Simulation summary

Calculations on a surface Co atom (bonded to H and 9 Co, and to C of the adsorbate; 0.1 Å above the adsorbate-free surface's top heavy atom) beside reacted Pt(MeCp)Me3 (split into C7H10Pt (on Co) and 2 × CH3 (on Co)) on pristine Co(0001) (adsorption density 1.19 nm⁻²) with r2SCAN ΔSCF on r2SCAN+rVV10 geometries (remark: its lab check passed, but had no case like this; other products may be lower; about the mean of a spin-split line) yield a core-level Co 2p3/2 binding-energy shift (relative to the substrate's own line) of -0.02 eV, an initial-state part of the Co 2p3/2 shift (relative to the substrate's own line) of -0.10 eV and a final-state (screening) part of the Co 2p3/2 shift (relative to the substrate's own line) of 0.08 eV.

With r2SCAN ΔSCF on r2SCAN+rVV10 geometries, we obtain for a surface Co atom (bonded to 7 Si, and to N of the adsorbate; 1.3 Å below the adsorbate-free surface's top heavy atom) beside intact adsorbed NO on CoSi2(111) without adsorbates, its outer trilayer consisting of one Co plane between two Si planes (adsorption density 0.91 nm⁻²) (remark: its lab check passed, but had no case like this) a core-level Co 2p3/2 binding-energy shift (relative to the substrate's own line) of 0.06 eV, an initial-state part of the Co 2p3/2 shift (relative to the substrate's own line) of 0.20 eV and a final-state (screening) part of the Co 2p3/2 shift (relative to the substrate's own line) of -0.14 eV.